Computed values

At the LAK on r²SCAN geometries level, an O atom (bonded to 1 Ga and 2 Zn; 3.98 Å from the defect) at an O vacancy holding two H (charge +2; as one H on metal and a hydroxyl; the missing O was bonded to 1 Ga and 2 Zn; nearest metals Ga at 2.1 Å, Zn at 2.2 Å, Zn at 2.5 Å, Zn at 3.3 Å and Ga at 3.9 Å) in amorphous InGaZnO4 of low density (5.53 g/cm³) (remark: such values missed their lab check; a learned potential made the glass; the sign means little, as η is near 1) shows a quadrupole coupling C_Q of ¹⁷O of 4.47 MHz. According to HSE06 ΔSCF on r²SCAN+rVV10 geometries, a C atom (in a molecule with no bond to the surface; bonded to 2 H and 2 C; one of 2 alike) of intact adsorbed trimethyl(pyrrolidino)silane on low-cristobalite SiO2 (101) facet terminated by single silanols at 4.9/nm² (θ = 0.61 nm⁻²) (remark: not checked against measurements) has a core-level C 1s binding-energy shift (relative to C bonded to 2 H and 2 C in gaseous SiMe3(NC4H8)) of -0.04 eV.